BiSbSe3 (Cm) by MACE-MPA-0 (machine-learned potential) => incompressibility 17 GPa
SnTe3 (No. 129), initial structure: P21/m by r2SCAN+rVV10 => incompressibility 49 GPa